Computed values

r2SCAN run on amorphous SiO2 with 4.1 Si-CH3 per nm², one impact of a neutral 15 eV Ar atom, incident along the normal, aimed at a point 0.1 Å from the highest Si atom, on a line that passes 1.28 Å from H 1.7 Å above the top and 1.40 Å from C 0.8 Å above the top, slab at 0 K, at the moment of the greatest force on the projectile (remark: not checked against measurements; one trajectory, not a mean; a learned potential made the glass) finished: E_pot − E_pot(slab at rest, projectile at ∞) = 8.31 eV
PBEsol on r²SCAN geometries run on (2×1)-O phase on Mo(110), with half a monolayer of O in threefold hollow sites, one impact of a neutral 25 eV Xe atom, incident along the normal, on a line that passes 0.97 Å from Mo 0.1 Å below the top and 1.70 Å from Mo at the top, slab at 0 K, at the moment of the greatest force on the projectile (remark: not checked against measurements; one trajectory, not a mean) finished: E_pot − E_pot(slab at rest, projectile at ∞) = 10.08 eV
r2SCAN run on free-standing single-layer hexagonal BN, one impact of a neutral 25 eV H atom, incident along the normal, on a line that passes 0.71 Å from B at the top and 0.73 Å from N at the top, slab at 0 K, at the moment of the greatest force on the projectile (remark: not checked against measurements; one trajectory, not a mean) finished: E_pot − E_pot(slab at rest, projectile at ∞) = 10.50 eV
RPBE on r²SCAN geometries run on Si(100)-(2×1) with Cl-saturated dimers (1 Cl on each dimer Si), one impact of a neutral 50 eV Xe atom, normal incidence, b = 1.91 Å and 0.14 Å to Si atoms at 1.2 Å and 2.5 Å below the top respectively, Ts = 0 K, taken at maximum projectile force (remark: not checked against measurements; one trajectory, not a mean) finished: E_pot − E_pot(slab at rest, projectile at ∞) = 16.62 eV
RPBE on r²SCAN geometries run on chlorinated monoclinic HfO2(-111), with 2.3 terminal Cl and 6.9 bridging Cl per nm², one impact of a neutral 50 eV Ar atom, incident along the normal, aimed at a point 0.1 Å from the highest Hf atom, on a line that passes 0.10 Å from Hf at the top and 1.27 Å from O 1.5 Å below the top, slab at 0 K, at the moment of the greatest force on the projectile (remark: not checked against measurements; one trajectory, not a mean) finished: E_pot − E_pot(slab at rest, projectile at ∞) = 40.14 eV
PBEsol on r²SCAN geometries run on clean MgO(100) surface, one impact of a neutral 25 eV Ar atom, incident along the normal, aimed at a point 0.1 Å from the middle of the widest gap between the top atoms, on a line that passes 1.40 Å from O at the top and 1.45 Å from Mg at the top, slab at 0 K, at the moment of the greatest force on the projectile (remark: not checked against measurements; one trajectory, not a mean) finished: E_pot − E_pot(slab at rest, projectile at ∞) = 10.99 eV
r²SCAN+rVV10 on r²SCAN geometries run on β-Si3N4(0001) with 6.0 Si-H and 6.0 NH per nm², one impact of a neutral 50 eV Ar atom, incident along the normal, on a line that passes 0.10 Å from H 0.6 Å above the top and 0.53 Å from N 0.2 Å below the top, slab at 0 K, at the moment of the greatest force on the projectile (remark: not checked against measurements; one trajectory, not a mean) finished: E_pot − E_pot(slab at rest, projectile at ∞) = 11.24 eV
RPBE on r²SCAN geometries run on restructured form of amorphous Al2O3 with F, one impact of a neutral 50 eV Ar atom, incidence along the surface normal, lateral distance 0.41 Å to the Al atom 1.6 Å below the top and 1.94 Å to the O atom 0.8 Å below the top, slab temperature 0 K, at peak projectile force (remark: not checked against measurements; one trajectory, not a mean; a learned potential made the glass) finished: E_pot − E_pot(slab at rest, projectile at ∞) = 26.20 eV
r2SCAN run on clean Ge(100)-p(2×2) with buckled dimers, one impact of a neutral 50 eV Ar atom, perpendicular incidence, nominal impact point 0.1 Å from the topmost Ge, incidence axis 0.10 Å from Ge in the top layer and 1.87 Å from Ge 1.6 Å below that layer, Ts = 0 K, evaluated at the projectile's force maximum (remark: not checked against measurements; one trajectory, not a mean) finished: E_pot − E_pot(slab at rest, projectile at ∞) = 31.29 eV